{"compound": "hydroxylated α-cristobalite SiO2(101) with 4.9 single silanols per nm²", "system": "etch step (*O)3SiF + CH2F2(g) → (*O)2SiF2 + *OCH2F (CH2F2 breaking the Si-O back bond), cell area 1.63 nm²", "method": "HSE06-D3(BJ)//r2SCAN+rVV10", "remark": "r2SCAN+rVV10 missed its lab check on barriers", "activation barrier (from the adsorbed state) [eV]": 2.94, "transition-state energy (relative to the separated reactants) [eV]": 2.59, "reverse barrier [eV]": 2.22}
{"compound": "Si(100)-(2×1) passivated with one H per dimer atom (two per dimer)", "system": "etch step (*Ge)2(*SiH)SiF + HF(g) + H2O(g) → (*Ge)(*SiH)SiF2 + *GeH + H2O(g) (HF breaking the Si-Ge back bond, with H2O as the proton's relay; Ge in place of two of the site's Si neighbours), cell area 1.18 nm²", "method": "ωB97M-V//r2SCAN+rVV10", "remark": "r2SCAN+rVV10 missed its lab check on barriers; a higher saddle may lie on the way; the saddle covers only a later part of the step", "activation barrier (from the adsorbed state) [eV]": 1.25, "transition-state energy (relative to the separated reactants) [eV]": 0.40}
{"compound": "hydroxylated ZrO2(-111) in the monoclinic phase, with 4.5 bridging OH/nm²", "system": "reaction HfI4 → HfI3* + I*, supercell area of 1.33 nm²", "method": "rev-vdW-DF2//r2SCAN+rVV10", "remark": "r2SCAN+rVV10 missed its lab check on barriers; includes a rearrangement of the surface", "activation barrier (from the adsorbed state) [eV]": 0.42}
{"compound": "β-Si3N4(10-10) with surface group densities of 4.5 nm⁻² for NH2 and 4.5 nm⁻² for NH", "system": "etch step (*N)3Si(NH2) + HF(g) + NH3(g) → (*N)3SiF + NH3(g) + NH3(g) (HF replacing NH2, with NH3 as the proton's relay), in-plane cell area of 1.32 nm²", "method": "r2SCAN+rVV10", "remark": "this method missed its lab check on barriers", "activation barrier (from an intermediate) [eV]": 0.80, "transition-state energy (relative to the separated reactants) [eV]": -0.66, "reverse barrier (from the adsorbed products) [eV]": 1.09, "overall barrier (largest rise from any state to a later one, desorption included) [eV]": 0.80}
{"compound": "otherwise H-covered GaN(0001)", "system": "reaction CH3* + H* → CH2* + H2(g) (elimination from an adsorbed fragment; the group's H leaves with the other site's H) at two neighbouring top atoms (Ga-CH3 and Ga-H), H on three top atoms in four, 1.05 nm² cell", "method": "r2SCAN+rVV10", "remark": "not checked against measurements", "activation barrier [eV]": 2.40, "reverse barrier (from the adsorbed products) [eV]": 0.55}
{"compound": "bare Cu(100)", "system": "reaction aniline → C6H6N* + H* (by C-H scission), 1.01 nm² cell", "method": "r2SCAN+rVV10", "remark": "this method missed its lab check on barriers", "activation barrier (from the adsorbed state) [eV]": 1.39, "transition-state energy (relative to the separated reactants) [eV]": -0.03}
{"compound": "Si0.5Ge0.5(100)-(2×1), with one H on each dimer atom", "system": "etch step (*Si)Ge(OH)3 + H2O(g) → *SiH + Ge(OH)4(g) (H2O breaking the last Ge-Si back bond; once the site has reacted with 2 H2O), at the Ge that starts bonded to O at 1.78, O at 1.79, O at 1.80 and Si at 2.39 Å, whose 2.39 Å bond breaks, 1.22 nm² cell", "method": "HSE06-D3(BJ)//r2SCAN+rVV10", "remark": "r2SCAN+rVV10 missed its lab check on barriers; a higher saddle may lie on the way; one random arrangement of the alloy; the saddle covers only part of the step", "activation barrier (from the adsorbed state) [eV]": 1.92, "transition-state energy (relative to the separated reactants) [eV]": 1.48}
{"compound": "borophosphosilicate glass with three B and two P to 14 Si (modelled as Si28B6P4O75)", "system": "reaction Si-O + NH3 → Si-NH2 + H-O of one molecule with one Si-O bond, mean over 3 typical bonds", "method": "rev-vdW-DF2 on r2SCAN+rVV10 geometries", "remark": "barely checked against measurements; the glass is a bond-switching model; probably about 0.2 eV too low, to judge by coupled cluster on molecules; at some sites a higher saddle may lie on the way; at some sites it includes the molecule's move from another atom, where it may react more easily", "activation barrier (from the molecule's lowest state beside the bond) [eV]": 2.17}
{"compound": "Ge(100)(2×1) with two H atoms per dimer (one on each Ge)", "system": "etch step (*Ge)2(*GeH)GeH + HF(g) → (*Ge)(*GeH)GeHF + *GeH (HF breaking the Ge-Ge back bond), in-plane cell area of 1.28 nm²", "method": "r2SCAN+rVV10", "remark": "this method missed its lab check on barriers", "activation barrier (from the adsorbed state) [eV]": 1.70, "transition-state energy (relative to the separated reactants) [eV]": 1.46, "reverse barrier [eV]": 1.10}
{"compound": "hydroxylated β-Ga2O3 substrate, (010) face, OH site density 5.8 nm^-2 (terminal) and 5.8 nm^-2 (bridging)", "system": "reaction O-H* + SnBr4 → O-SnBr3* + HBr (first ligand exchange), surface supercell of 1.37 nm²", "method": "RPBE//r2SCAN+rVV10", "remark": "r2SCAN+rVV10 missed its lab check on barriers; a higher saddle may lie on the way; a lower path may exist", "activation barrier (from the adsorbed state) [eV]": 1.56, "transition-state energy (relative to the separated reactants) [eV]": 1.66, "reverse barrier (from an intermediate) [eV]": 0.57, "overall barrier (largest rise from any state to a later one, desorption included) [eV]": 1.66}
{"compound": "Co(0001) with 4.8 F per nm² on its terrace", "system": "etch step *CoF + *F → CoF2(g) (the Co is an adatom, and takes F from the terrace), 0.84 nm² cell", "method": "rev-vdW-DF2//r2SCAN+rVV10", "remark": "not checked against measurements", "activation barrier (from the start of the path) [eV]": 0.28, "reverse barrier (from the adsorbed products) [eV]": 0.41}
{"compound": "CaMgSi2O6 (amorphous)", "system": "reaction Mg-O + H2O → Mg-OH + H-O of one molecule with one Mg-O bond, at one 1.91 Å bond picked as typical, with the attacked Mg bonded to 4 O, and the leaving O to 1 Si, 1 Mg and 1 Ca at angles of 98° and 142° to the bond", "method": "PBE0-D3(BJ) on r2SCAN+rVV10 geometries", "remark": "barely checked against measurements; a learned potential made the glass; other bonds change too; probably about 0.2 eV too low, to judge by coupled cluster on molecules; the search is unsure in glasses with a metal; includes the molecule's move from another atom, where it may react more easily; the attacked bond doesn't fully break", "activation barrier (from the molecule's lowest state beside the bond) [eV]": 1.14}